| crystal | system | functional | remark | absolute height of the 1st of 3 peaks in the oxygen K-edge absorption spectrum [Mb] | σ_peak (O K-edge, 2nd of 3 peaks) [Mb] | O K-edge XAS peak height (absolute cross section, 3rd of 3 peaks) [Mb] |
|---|---|---|---|---|---|---|
| amorphous In-Ga-Zn oxide (In:Ga:Zn = 1:1:4) | O atom (neighbours Ga at 1.89 Å (which has 4 O), Zn at 2.03 Å (4 O), Ga at 2.15 Å (5 O), In at 2.17 Å (5 O)), defect-free, quenched sample 3, 1 eV broadening, energy scale calibrated to ZnO's measured peak | LAK with a full core hole on r2SCAN geometries | not checked against measurements; a learned potential made the glass | 1.13 | 0.65 | 0.42 |